Computed values

formula, symmetry, system, functional, result
CoHfSi(100) slab, "I4/mmm, no. 139", 3.7 Å film, DFT (r2SCAN), density of electronic states g(E) within roughly 0.2 eV on either side of the Fermi level 1.158 states/eV per atom
CuHfGeSi, "P4/nmm, no. 129", -, DFT (PBEsol), density of electronic states g(E) within roughly 0.2 eV on either side of the Fermi level 0.382 states/eV per atom; Hill shear modulus 86.70 GPa; modulus of elasticity (Hill average) 215.7 GPa; elastic modulus C11 232.9 GPa; elastic modulus C12 100.5 GPa; elastic modulus C13 98.69 GPa
FePd2Zn, -, "(110) film, about 8 Å thick, with Ag for the outermost Zn", vdW-DF-cx, density of electronic states g(E) within roughly 0.2 eV on either side of the Fermi level 0.654 states/eV per atom; maximum site-projected spin moment 3.183 Bohr magnetons
Ir2Y5, -, "thin (001)-oriented layer, about 7 Å thick", HSE12+SOC, density of electronic states g(E) within roughly 0.2 eV on either side of the Fermi level 0.668 states/eV per atom